formula & case & functional & remark & result \\
\hline
free-standing (100) slab of polar orthorhombic (Pca21) HfO2 with 6 cation layers & top and bottom surfaces each with 3 adsorbed H2O per 25 Å² cell, polar direction c & HSE06 on r2SCAN+rVV10 geometries & not checked against measurements & relative energy ΔE taking the bulk m-phase (P21/c) and isolated H2O at 0 K as zero -15.5 meV per cation; parent-crystal ΔE vs. bulk monoclinic (P21/c) 72.4 meV per cation \\
free-standing (-111) slab of monoclinic (P21/c) ZrO2 with 5 cation layers & H2O coverage of 3 per 44 Å² on each side & r2SCAN on r2SCAN+rVV10 geometries & not checked against measurements & relative energy ΔE taking the bulk m-phase (P21/c) and isolated H2O at 0 K as zero -38.8 meV per cation \\
free-standing (110) slab of polar orthorhombic (Pca21) Hf0.5Zr0.5O2 with 8 cation layers & [001] polar axis, Hf and Zr on alternating atomic planes, H2O adsorbed on both surfaces at 4 per 37 Å² each & PBEsol on r2SCAN+rVV10 geometries & not checked against measurements & relative energy ΔE taking the bulk m-phase (P21/c) and isolated H2O at 0 K as zero -154.0 meV per cation; parent-crystal ΔE vs. bulk monoclinic (P21/c) 55.8 meV per cation \\